First-principles data

Within r2SCAN, a Ga atom (bonded to 5 O; 3.04 Å from the defect) at an O vacancy holding two H (charge +2; as one H on metal and a hydroxyl; the missing O was bonded to 4 In; nearest metals In at 2.1 Å, In at 2.2 Å, In at 2.3 Å, In at 2.6 Å and In at 3.6 Å) in amorphous In-Ga oxide (In:Ga = 2:1) (remark: not checked against measurements; a learned potential made the glass; without the cell's charged background, about 0.2 eV higher per unit of positive charge; with the core hole its sign may differ) is found to have an initial-state chemical shift of the Ga 1s binding energy from its mean in the defect-free film of -0.19 eV and an initial-state gallium 1s core-electron binding energy minus that of the same atom without the defect of 0.15 eV.